Computed values

BaMgAu₂ (11-20) surface (R-3m, no. 166), 14.1-Å-thick slab by DFT (r2SCAN) → work function Φ 3.1 eV